compound	case	functional	remark	result
MgCl₂ surface with (101̄4) orientation	ligand transfer Cl* + Hacnac → acnac* + HCl (acnac = 4-iminopent-2-en-2-olate), which hands acnac to a top Mg atom (originally bonded to 5 Cl), 1.56 nm² cell	r2SCAN+rVV10	-	q_Bader(Cl, reacting atom) at the TS -0.39 e; q_Bader(H, reacting atom) at the TS 0.35 e; q_Bader(O, reacting atom) at the TS -1.35 e; q_Bader(N, reacting atom) at the TS -1.42 e
chlorinated m-HfO₂(1̄11) with 9.2 Cl/nm²	ligand transfer Cl* + HBr → Br* + HCl, which hands Br to a top Hf atom (originally bonded to 4 O and 3 Cl), 1.31 nm² cell	r2SCAN+rVV10	includes the strain of a crowded layer	q_Bader(Cl, reacting atom) at the TS -0.50 e; q_Bader(H, reacting atom) at the TS 0.37 e; q_Bader(Br, reacting atom) at the TS -0.52 e